Calculated properties

## CaMgZnAl (F-43m)
hybrid DFT (HSE06) results
lowest zone-centre optic mode frequency (negative when imaginary): 113.8 1/cm

## rhombohedral CuTlO2 (No. 166)
DFT (r2SCAN) results
remark: without LO-TO splitting
maximum zone-center phonon frequency (no LO-TO splitting): 610 1/cm

## cubic Mg3NBi (No. 221), at 5 GPa
GAM results
calculated electronic band gap: 0.00 eV

## LaCuSb (I41md)
hybrid DFT (HSE06) results
calculated electronic band gap: 0.00 eV